We ran optB88-vdW on SnHfS$_{2}$Se$_{2}$ in Cm, no. 8 ((001) biaxial strain, ε$_{∥}$ = +2.4%, ε$_{⊥}$ = 0) and found that its E$_{strained}$ − E$_{unstrained}$ is 7.166 meV atom⁻¹ and its average of the two in-plane principal stresses (tension taken as positive) is 1.747 GPa.

We ran r2SCAN on CsKH6PbO6 in R3 (remark: doubtful) and found that its c-axis lattice parameter is 12.87 Å.

In experiments on Ge (Fd-3m), the density is 5.327 g/cm³ (diamond, 298 K) and a = 5.657 Å (diamond, 300 K). We ran rev-vdW-DF2 on Ge (germanium) and found that its density is 5.143 g/cm3, its mean NN distance is 2.479 Å, its cell length a is 5.725 Å and its mean distance between the germanium site and the 3 closest atoms is 2.479 Å.

We ran PBEsol+D3(BJ) on Bi$_{2}$O$_{2}$Se (bismuth oxyselenide) in I4/mmm, no. 139 (under uniaxial strain of -0.8% in the [001] direction) and found that its softest optical mode frequency at q = 0 (negative if unstable) is 77.47 cm-1.

We ran PBE+D3(BJ) on BiScTa2Se8 in P2 and found that its formation energy from the elements is -0.80 eV atom⁻¹.

When Cu$_{2}$Ni in Fm$\bar{3}$m, no. 225 is calculated with vdW-DF-C09, the softest optical mode frequency at q = 0 (negative if unstable) is 199.7 cm-1.

When rutile germanium(IV) oxide in P4$_{2}$/mnm, no. 136 is calculated with PBE, the softest optical mode frequency at q = 0 (negative if unstable) is 151.2 cm-1.

We ran PBE on CaCl$_{2}$ (calcium dichloride) in Fm$\bar{3}$m, no. 225 and found that its softest optical mode frequency at q = 0 (negative if unstable) is 140.8 cm-1.

We ran r2SCAN on MoWN$_{2}$ in P3m1, no. 156 and found that its density of states within about 0.4 eV of the Fermi energy is 0.360 states/eV per atom.

When TiCa$_{3}$CAs$_{2}$ in P$\bar{6}$m2, no. 187 is calculated with PBE (remark: not the ground state), the net spin moment is 0.17 μB/atom.

When a 2D form of AlBr$_{3}$ (aluminium tribromide) is calculated with HSEsol, the computed energy band gap is 5.25 eV.

We ran PET-OMat-S (machine-learned potential) on Ag$_{3}$Au in P6$_{3}$/mmc, no. 194 and found that its energy relative to the R$\bar{3}$m phase is -27.29 meV atom⁻¹.